Simulation summary

Formula & System & Method & Remark & Mean bond length of O bound to 2 cations (at the polarization's positive face) [Å] & Mean Bader charge of O bound to 2 cations (at the polarization's positive face) [e] & Mean bond length of O bound to 3 cations (at the polarization's positive face) [Å] & Mean Bader charge of O bound to 3 cations (at the polarization's positive face) [e] & Mean bond length of O bound to 4 cations (at the polarization's positive face) [Å] & Mean Bader charge of O bound to 4 cations (at the polarization's positive face) [e] \\
\hline
unsupported 4-cation-layer (111) slab cleaved from ferroelectric o-Hf$_{0.5}$Zr$_{0.5}$O$_{2}$ (Pca21) & P$_{s}$ along c, interleaved Hf and Zr atomic layers, H⁺(ads) on the negative surface and OH⁻(ads) on the positive, 1 each per 45 Å² cell & r2SCAN+rVV10 & not checked against measurements & 2.02 & -1.28 & 2.18 & -1.33 & 2.19 & -1.35 \\